First-principles data

Q: What does DFT-PBEsol give for Sb3AlNAs3 (Cm) (-1.5% biaxial strain in the (001) plane)?
A: The strain energy per atom is 2.715 meV per atom and the direction-averaged in-plane stress σip (positive for tension) is -1.190 GPa.

Task: estimate the DFT (LDA) result for La₂CuGe (Fm3̄m).
Answer: N(E) within ~0.2 eV of EF 0.834 states/eV per atom and average vF 3.128 10⁵ m/s

Q: What does DFT (LDA) give for mercurous nitrite (HgNO₂) (P2₁/c) (under an applied pressure of 3 GPa)?
A: The theoretical direct gap Eg,dir is 1.655 eV.

Task: estimate the MACE-MPA-0 (machine-learned potential) result for Sr₂NiCu (R3m).
Answer: K0 26 GPa